- Pd<sub>7</sub>Ag (space group Fm-3m), neutral He at an interstitial site (He<sub>i</sub>), 32-atom supercell: GGA-PBEsol density of states within about 0.4 eV of the Fermi energy 1.329 states/eV per atom